{"formula": "α-cristobalite SiO2(101) with 4.9 single silanols per nm²", "case": "band of the O-H stretch of hydrogen-bonded OH bonded to Si (one mode per cell) at the reacting site after the step O-SiMe3* + HfCl4 → O-HfCl3* + SiMe3Cl (earlier: SiMe3(NMe2) binds at O-H and loses NMe2 as HNMe2), 1.6 nm² cell", "xc": "r²SCAN+rVV10", "remark": "not checked against measurements; the product may have lower forms", "infrared band strength per cell for out-of-plane polarisation [km/mol]": 110}